Calculations on FeCo4Ga3 (space group P4/mmm) with r²SCAN yield a formation energy of -0.20 eV/atom.
Calculations on tetragonal AlNi₃Zn₂ (space group P4/mmm, tetragonal) with r²SCAN yield a quadrupole coupling size (Al) of 0.397 MHz and a highest NQR line (Al) of 0.119 MHz.
Calculations on C20H15OPS2 (space group P-1) with r2SCAN+rVV10 yield an energy above hull of 188 meV/atom, a cohesive energy of 5.20 eV/atom and a density of 1.49 g/cm³.
With r2SCAN+rVV10 shifted to the HSE06 gap, we obtain for Sr5Sb4 (space group Cmce) a refractive index at long wavelengths of 3.06, an electronic permittivity of 9.34, a refractive index at 589 nm of 3.61, a birefringence at long wavelengths of 0.102, a birefringence at 589 nm of 0.136 and an onset of direct absorption at 1 per μm of 1.00 eV.